HgZnS2 (space group R3m), (11-20) surface, 7.9 Å film / DFT (PBEsol) / electron affinity 4.48 eV